Task: estimate the DFT-r2SCAN result for Cu on the Nb site (CuNb) in ferroelectric lithium niobate (space group R3c, rhombohedral) (remark: this charge state isn't settled).
Answer: Bader charge of the Cu atom (defect charge +4) 1.44 e and Bader charge of the Cu atom (defect charge +1) 1.46 e